{"formula": "Mo-site Ti at the symmetric tilt grain boundary with (112) boundary plane and [11̄0] tilt axis in C11b MoSi₂", "case": "substituting on the most compressed Mo site, one solute atom per 0.82 nm²", "xc": "r2SCAN meta-GGA", "remark": "not checked against measurements", "segregation energy relative to a substitutional site in bulk MoSi₂ (negative = favorable segregation) [eV]": -0.20}